Calculated properties

HSE06 ΔSCF on r2SCAN geometries run on ordered Hf0.5Zr0.5O2 in Pc, (C(O)–Ti(Hf)) defect complex, polar orthorhombic phase, Hf and Zr in alternate (001) planes, charge +2, on the O site with 2 Hf at 2.04 to 2.13 Å and 1 Zr at 2.17 Å, atom: O with 1 C at 1.46 Å, 1 Ti at 2.03 Å, 1 Zr at 2.35 Å and 1 Hf at 2.64 Å, 1.5 Å from the defect (remark: such values missed their lab check) finished: ΔEB(O 1s) relative to the same site in the perfect lattice = 1.81 eV, O 1s core-level shift with respect to the site-averaged pristine bulk value = 1.57 eV
HSE06 hybrid DFT run on Si, (S(Si)–F(i)) defect complex, charge 0, spin 1/2, about Cs symmetry, nucleus: S with 3 Si at 2.31 Å and 1 F at 2.47 Å, part of the defect, 2.31 Å from the atom with the most spin (remark: probably depends on the cell's size; sensitive to the k-mesh) finished: CQ(³³S) = 25.5 MHz, EFG asymmetry parameter η = 0.02, integrated spin magnetization in the atom's Voronoi volume = 0.033 electrons, local s-channel spin population (PAW-sphere projection) = 0.019 electrons, spin-up minus spin-down p occupation in the atom's PAW sphere = 0.009 electrons, d-orbital spin population in the atom's PAW sphere = 0.001 electrons
r2SCAN meta-GGA run on non-crystalline Ga-Zn oxide of metal composition Ga:Zn = 5:1, O atom (bonded to 3 Ga; 2.82 Å from the defect) at interstitial H (charge -1; as H on metal; nearest metals Ga at 1.6 Å, Zn at 2.2 Å, Zn at 2.8 Å, Ga at 2.9 Å and Ga at 3.0 Å) (remark: not checked against measurements; a learned potential made the glass; usually not the lowest form at this charge; without the cell's charged background, about 0.2 eV higher per unit of positive charge; with the core hole its sign may differ) finished: initial-state ΔBE(O 1s) vs. the O mean in the defect-free film = 0.20 eV, defect-induced initial-state shift in the O 1s binding energy of the same atom = 0.14 eV
a mean-field microkinetic model on RPBE//rev-vdW-DF2 (worse than guessing on published processes) run on thermal ALD of CuAl2 on Al/Cu-terminated θ-CuAl2(101) from [CuCl]3, then Al(N(CH3)2)3, then H2, doses: 10 Pa for 2 s then 100 Pa for 10 s then 100 Pa for 10 s, with 5 s purges (remark: this model missed its lab check; growth may be false or begin too cold, as the functionals may put it too far downhill; growth from the precursor alone may be false; saturation is unsure, as dense layers rebuild the surface; self-limited growth, off the film's composition; the amount may depend on the film's assumed reach) finished: net Al gain per ALD cycle at a substrate temperature of 300 °C = 8.3 atoms/nm², net Cu gain per ALD cycle at a substrate temperature of 300 °C = 19 atoms/nm², net Al gain per ALD cycle at a substrate temperature of 400 °C = 22 atoms/nm², net Cu gain per ALD cycle at a substrate temperature of 400 °C = 28 atoms/nm²